Computed values

DFT (PBEsol) run on ZrNi2Al5 [C2/m], Hf atom occupying a Zr lattice site (Hf_Zr), 1 in every 4 substituted finished: energy of substitution = 0.40 eV
MACE-MPA-0 (machine-learned potential) run on InGa7N8 [Pm], C atom occupying a N lattice site (C_N) (site 7 of 8), 1 in every 16 substituted finished: energy of substitution = 2.53 eV
MACE-MPA-0 (machine-learned potential) run on Zr3Al2O [P4132], S atom occupying an O lattice site (S_O), 1 in every 4 substituted finished: energy of substitution = 2.76 eV
DFT (r2SCAN) run on Cu3AsS4 [P-43m], In atom occupying an As lattice site (In_As), 1 in every 4 substituted finished: energy of substitution = -1.69 eV
hybrid DFT (HSE06) run on NaLa2RuO6 [P21/c], Li substituting for Na, 1 in 4 (remark: not the ground state) finished: energy of substitution = -0.54 eV
hybrid DFT (HSE06) run on SrAuP [P-6m2], Ca atom occupying a Sr lattice site (Ca_Sr) (site 1 of 2), 1 in every 12 substituted (remark: doubtful: it includes the strain energy of another functional's geometry) finished: energy of substitution = 0.20 eV
r²SCAN+rVV10 run on MgPt2Zn2Ga2 [R-3m], Ni substituting for Pt, 1 in 8 finished: energy of substitution = 1.15 eV
PET-OMAD-S (machine-learned potential) run on Ti3Sn [Pm-3m], Ga atom occupying a Ti lattice site (Ga_Ti), 1 in every 24 substituted finished: energy of substitution = -0.51 eV
hybrid DFT (HSE06) run on HfFe4Al [F-43m], W substituting for Hf, 1 in 4 (remark: doubtful: it includes the strain energy of another functional's geometry) finished: energy of substitution = 1.45 eV
r²SCAN+rVV10 run on SrLaNiO4 [Cmcm], Ti atom occupying a La lattice site (Ti_La), 1 in every 4 substituted (remark: doubtful: it includes the strain energy of another functional's geometry) finished: energy of substitution = 0.57 eV
r²SCAN+SOC run on Ru5Pt [P-62m], Au atom occupying a Ru lattice site (Au_Ru) (next to 3 Pt and 9 Ru), 1 in every 30 substituted (remark: doubtful: it includes the strain energy of another functional's geometry) finished: energy of substitution = 1.48 eV
DFT (PBEsol) run on M'-YTaO4, Sc atom occupying an Y lattice site (Sc_Y), 1 in every 4 substituted finished: energy of substitution = 0.89 eV